[RPBE//rev-vdW-DF2] surface reaction Rh(acac)(a) → Rh(a) + acac(a) over Rh(100), acac: acetylacetonate (remark: the barrier may be too low, as DFT didn't follow the whole path): reaction barrier measured from the adsorbed reactant = 0.85 eV
[optB88-vdW//rev-vdW-DF2] decomposition CHCHCHCHC* → CHCHC* + C2H2* on Si/Ti-terminated C54-structured TiSi2(131) (axes a < b < c) (remark: the same calculation in rev-vdW-DF2 missed its lab check; the barrier may be too low, as DFT didn't follow the whole path): reaction barrier measured from the adsorbed reactant = 1.21 eV
[rev-vdW-DF2] transfer of one hydrogen atom from NH3* to the surface, leaving NH2*, on Ir(111) initially covered with 1.2 Cp rings/nm², supercell area of 1.61 nm² (remark: this method missed its lab check on clean surfaces' barriers): reaction barrier measured from the adsorbed reactant = 1.24 eV, reverse activation barrier from the separately adsorbed products = 0.99 eV
[r2SCAN+rVV10//rev-vdW-DF2] the reaction Mo(acac)3* → Mo(acac)2* + acac* on Mo(110) precovered with 3.4 C2H5 per nm², 1.75 nm² cell, acac: acetylacetonate (remark: the same calculation in rev-vdW-DF2 missed its lab check on clean surfaces' barriers): reaction barrier measured from the adsorbed reactant = 0.30 eV, transition-state energy relative to the gas-phase reactant = -3.75 eV
[RPBE//rev-vdW-DF2] reaction Cu(Cp)* → Cu(cyclo[CCHCHCHCH])* + H* on Al/Cu-terminated θ-CuAl2(101): reaction barrier measured from the adsorbed reactant = 1.35 eV
[RPBE//rev-vdW-DF2] the reaction SiBrCl3* → SiBrCl2* + Cl* on Si-terminated HfSi(210) (axes b < c < a) (remark: the reactant is unbound in this method, so this means little): reaction barrier measured from the adsorbed reactant = 0.54 eV
[rev-vdW-DF2] reaction AlCpCl2* → AlCl2* + (Cp)* on Al-terminated Ni2Al3(10-11) (remark: this method missed its lab check): reaction barrier measured from the adsorbed reactant = 0.30 eV, transition-state energy relative to the gas-phase reactant = -2.16 eV
[r2SCAN+rVV10//rev-vdW-DF2] Rh(CH2CHCH2)(CO)2* → Rh(CH2CCH2)(CO)2* + H* on Si-terminated RhSi(011) (MnP type, b < a < c) with 7.6 I nm⁻² preadsorbed, supercell area of 1.58 nm² (remark: the same calculation in rev-vdW-DF2 missed its lab check on clean surfaces' barriers; an adsorbed state may be short-lived): reaction barrier measured from the adsorbed reactant = 3.17 eV
[rev-vdW-DF2] step CH2CH* → CH2* + CH* on the tetragonal polymorph of MoSi2, (110) facet, Mo/Si-terminated (remark: this method missed its lab check): reaction barrier measured from the adsorbed reactant = 0.87 eV
[rev-vdW-DF2] IrCl(CO)3* → Ir(CO)3* + Cl* on Si-terminated IrSi(011) (b < a < c) with 10.2 H nm⁻² preadsorbed, supercell area of 1.57 nm² (remark: this method missed its lab check on clean surfaces' barriers; the layer rearranges into a higher form than its reference, and a lower one may exist): reaction barrier measured from the adsorbed reactant = 0.46 eV, TS energy shift, covered minus clean surface, gas-referenced = 0.99 eV
[optB88-vdW//rev-vdW-DF2] SiH2I2* → SiHI2* + H* on the Si-terminated CoSi2(111) surface with 1.3 iPr-amd/nm² preadsorbed, 1.49 nm² cell, iPr-amd: N,N'-diisopropylacetamidinate (remark: the same calculation in rev-vdW-DF2 missed its lab check on clean surfaces' barriers; the barrier may be too low, as DFT didn't follow the whole path): reaction barrier measured from the adsorbed reactant = 0.64 eV, reverse activation barrier from the separately adsorbed products = 1.46 eV, transition-state energy relative to the gas-phase reactant = -0.05 eV
[r2SCAN+rVV10//rev-vdW-DF2] reaction Ni(EtCp)2* → Ni(EtCp)* + (EtCp)* on Ni/Si-terminated NiSi(111) precovered with 3.9 I per nm², supercell area of 1.54 nm² (remark: the same calculation in rev-vdW-DF2 missed its lab check on clean surfaces' barriers; the barrier may be too high, as the path starts above the reactants' lowest state): reaction barrier measured from the adsorbed reactant = 1.25 eV
[rev-vdW-DF2] the reaction Ru(Me-amd)2(CO)2* → Ru(CH3NC(CH3)NCH2)(Me-amd)(CO)2* + H* on Ru(10-15) precovered with 1.8 Me-amd per nm², 1.69 nm² cell, Me-amd: N,N'-dimethylacetamidinate (remark: this method missed its lab check on clean surfaces' barriers): reaction barrier measured from the adsorbed reactant = 0.70 eV, transition-state energy relative to the gas-phase reactant = -3.32 eV
[RPBE//rev-vdW-DF2] reaction Al(N(CH3)2)3* → Al(N(CH3)2)2* + N(CH3)2* on Al/Ni-terminated NiAl(110) precovered with 2.4 Me-amd per nm², 1.64 nm² cell, Me-amd: N,N'-dimethylacetamidinate (remark: the saddle has no imaginary mode on a rigid slab; the reactant is unbound in this method, so this means little): reaction barrier measured from the adsorbed reactant = 1.09 eV
[optB88-vdW//rev-vdW-DF2] reaction Ni(CH2CHCH2)(Cp)* → Ni(CH2CHCH)(Cp)* + H* on Si-terminated NiSi2(111) precovered with 5.2 H per nm², supercell area of 1.15 nm² (remark: the same calculation in rev-vdW-DF2 missed its lab check on clean surfaces' barriers): reaction barrier measured from the adsorbed reactant = 1.22 eV, transition-state energy relative to the gas-phase reactant = -0.45 eV
[r2SCAN+rVV10//rev-vdW-DF2] reaction SiH2SiH2* → 2 SiH2* on Ni-terminated δ-Ni2Si(100) (axes b < a < c) precovered with 13.4 Si per nm², supercell area of 1.05 nm² (remark: the same calculation in rev-vdW-DF2 missed its lab check on clean surfaces' barriers; the surface itself rearranges; the barrier may be too high, as the path starts above the reactants' lowest state; the saddle has no imaginary mode on a rigid slab): reaction barrier measured from the adsorbed reactant = 1.04 eV
[rev-vdW-DF2] SiH3CH3* → SiH2CH3* + H* step on Si-terminated t-WSi2(112) at a CH3 precoverage of 4.8 nm⁻², supercell area of 1.24 nm² (remark: this method missed its lab check on clean surfaces' barriers; the surface itself rearranges; the layer rearranges into a higher form than its reference, and a lower one may exist; the barrier may be too low, as DFT didn't follow the whole path; DFT didn't follow the whole path): reaction barrier measured from the adsorbed reactant = 0.85 eV, reverse activation barrier from the separately adsorbed products = 1.19 eV, transition-state energy relative to the gas-phase reactant = 0.63 eV
[optB88-vdW//rev-vdW-DF2] the reaction Ti(CH3CH(CH3)O)4* → Ti(CH3CH(CH3)O)3(CH3C(CH3)O)* + H* on Si/Ti-terminated Ti5Si3(0001) (remark: the same calculation in rev-vdW-DF2 missed its lab check; the program warned about an electronic state): reaction barrier measured from the adsorbed reactant = 0.63 eV, transition-state energy relative to the gas-phase reactant = -3.32 eV
[optB88-vdW//rev-vdW-DF2] step SiH4* → SiH3* + H* on Cp-precovered CoSi(100) (Co/Si termination, 1.9 Cp nm⁻²), supercell area of 1.56 nm² (remark: the same calculation in rev-vdW-DF2 missed its lab check on clean surfaces' barriers): reaction barrier measured from the adsorbed reactant = 0.16 eV, reverse activation barrier from the separately adsorbed products = 0.45 eV, transition-state energy relative to the gas-phase reactant = -0.93 eV
[RPBE//rev-vdW-DF2] reaction Hf(NH2)Cp2Cl2* → HfCp2Cl2* + NH2* on Hf/N-terminated HfN(100) (remark: an adsorbate's ring lies on the surface, and has nearly left its metal): reaction barrier measured from the adsorbed reactant = 0.77 eV
[rev-vdW-DF2] reaction AlH3(N(CH3)3)* → AlH3* + N(CH3)3* on Al-terminated Al3Ta(110) precovered with 7.2 Cl per nm², supercell area of 1.4 nm² (remark: this method missed its lab check on clean surfaces' barriers; the surface itself rearranges; an adsorbed state may be short-lived; the layer has a lower arrangement that the search missed; may include a further rebuilding of the surface; further bonds break past the saddle): reaction barrier measured from the adsorbed reactant = 1.24 eV